[LAK on r²SCAN geometries] amorphous InGaZnO4, Ga atom (neighbours O at 1.86, 1.89, 1.89, 1.98 and 2.18 Å; nearest metal Zn at 2.91 Å; 4.01 Å from the defect) at interstitial H (charge 0; as H on metal; nearest metals Zn at 1.7 Å, Ga at 2.4 Å, In at 2.7 Å, Zn at 2.8 Å and Ga at 2.9 Å) (remark: a learned potential made the glass; the structure isn't a minimum in HSE06; this form is never the stable one in HSE06): net s spin on the atom (in its PAW sphere) = -0.002 electrons, net p spin on the atom (in its PAW sphere) = 0.000 electrons, net d spin on the atom (in its PAW sphere) = 0.001 electrons